First-principles data

| Formula | Space group | System | Functional | Result |
|---|---|---|---|---|
| AtIBr2 | Cmc21 | - | HISS+SOC | theoretical smallest direct gap 1.727 eV |
| Cu2SiSe3 | Cc | +1.5% biaxial strain in the (010) plane | HSE06 | theoretical smallest direct gap 1.332 eV |
| C10H8N2S | P-1 | pressure: 4.5 GPa | HSE06+D3(BJ) | theoretical smallest direct gap 3.979 eV; direction-averaged hole mass mh (harmonic mean) 2.296 m₀ |
| C6H6IAs | P21/m | - | HSE06+D3 | theoretical smallest direct gap 3.503 eV |
| NaHg2InS4 | Cm | cell parameters taken from AgHg2InS4 | HSE06 | theoretical smallest direct gap 1.476 eV; median ħω of optical transitions 5.987 eV |
| BaLiBi | P63/mmc | - | M06-2X | theoretical smallest direct gap 3.266 eV |
| Tl2PbBr4 | C2/m | - | PBE0 | theoretical smallest direct gap 3.567 eV |
| RbLiZnTe2 | I-4m2 | on the lattice of KLiZnTe2 | DD-RSH-CAM | theoretical smallest direct gap 2.984 eV |
| Pb3P2Se6 | P-3 | uniaxial ε_[1-100] = +2%, ε⊥ = 0 | HSE06 | theoretical smallest direct gap 1.868 eV; E(ε) − E(0) 1.688 meV atom⁻¹; uniaxial normal stress (compression negative) 0.964 GPa |
| W2MoS4Te2 | Cm | uniaxial ε_[010] = +2%, ε⊥ = 0 | HSE06+D3(BJ) | theoretical smallest direct gap 1.825 eV |
| MgZn2HgTe4 | I-4 | - | HSE06 | theoretical smallest direct gap 1.699 eV |
| S | C2/c | (100) biaxial strain, ε∥ = +1.5%, ε⊥ = 0 | vdW-DF-C09 | theoretical smallest direct gap 2.286 eV |
| Na2TlNbO4 | I-42m | - | evGW@r2SCAN | theoretical smallest direct gap 5.691 eV |
| InSeBr | P3m1 | - | HSEsol | theoretical smallest direct gap 2.518 eV |
| CuGaTeS | Cc | (001) biaxial strain, ε∥ = +2%, ε⊥ = 0 | PBEsol | theoretical smallest direct gap 0.372 eV |
| Ag4CuCl5 | R3m | - | vdW-DF-C09 | theoretical smallest direct gap 0.555 eV |